With r²SCAN+U, we obtain for Mg2FeNb2O8 in C2/c a second-order elastic constant C<sub>46</sub> of -0.1 GPa.